Simulation summary

HfMoVN$_3$ [Imm2] by hybrid DFT (HSE06) (remark: doubtful: a missing or small moment may come from starting with too little spin, or none) => density of states within about 0.2 eV of the Fermi level 0.338 states/eV per atom
WMoCo$_2$ [Cmmm], constrained to the TaMoCo$_2$ lattice by DFT (PBEsol) => density of states within about 0.2 eV of the Fermi level 0.755 states/eV per atom, mean Fermi velocity 3.947 10⁵ m/s, largest spin moment on one atom 0.000 μB, Drude plasma energy (mean over directions) 6.147 eV, resistivity times mean free path, ρλ (mean over directions) 7.716 10⁻¹⁶ Ω m²